Calculated properties

O8Rb (#123), neutral hydrogen in an interstitial position, oxygen-rich, 36 atoms/cell by rVV10 (remark: doubtful: a missing or small moment may come from starting with too little spin, or none) → defect formation energy 2.57 eV
Cd2Zn3S3Se2 (Cm), neutral S vacancy (next to 4 Zn), 30-atom cell, from the pure elements by r2SCAN → defect formation energy 4.06 eV
Al10CuMo4Ni (#47), neutral molybdenum vacancy (site 2 of 3), 32-atom supercell, elemental reference states by r2SCAN → defect formation energy 2.10 eV
ordered MoS1.5Te0.5 (#10), neutral sulfur vacancy (site 1 of 3), 24-atom supercell, elemental reference states by r2SCAN+D3(BJ)+SOC → defect formation energy 3.71 eV
AuSn3Te4 (#160), neutral tellurium vacancy (site 3 of 4), 32-atom supercell, elemental reference states by SevenNet-l3i5 (machine-learned potential) → defect formation energy 1.03 eV
Si5Sn2 (#12), neutral silicon vacancy (site 2 of 5), tin-rich, 42 atoms/cell by LDA (remark: doubtful) → defect formation energy 1.73 eV
ordered Ga0.5Al0.5As0.75Sb0.25 (#156), neutral antimony antisite on the arsenic site (next to 1 Al and 3 Ga), 32-atom supercell, elemental reference states by PBEsol → defect formation energy 0.54 eV
InMgPd14 (#123), neutral palladium vacancy (site 2 of 5), 32-atom supercell, elemental reference states by r2SCAN → defect formation energy 1.22 eV